Computed values

| compound | space group | case | theory | result |
|---|---|---|---|---|
| monoclinic niobium ditelluride | - | (20-1)-oriented surface, slab: large | r2SCAN | meta-GGA (r2SCAN) adsorption energy for *H 0.29 eV; OH adsorption energy using the regularized-restored SCAN (r²SCAN) functional 0.69 eV; E_ads(H) − E_ads(OH) (r²SCAN) -0.40 eV |
| Ti3MoGa2 | P-3m1 | - | r2SCAN | ρ 6.75 g/cm³; ΔE vs. competing phases -45 meV/atom; E_coh per atom 4.73 eV per atom; total density of states (TDOS) at EF 0.44 per eV per atom |